- Te-site-doped CdTe (F-43m) with 4.5×10²⁰ N atoms per cm³ (3.12% of that sublattice), periodic dopant array, charge state q = 0, cell fixed to the undoped r2SCAN+rVV10 lattice, no SOC: r2SCAN (remark: not checked against measurements) hole–dopant scattering potential (rms matrix element × cell volume) for states 0.48 Å⁻¹ apart and 0.18 eV from the band edge 56 eV Å³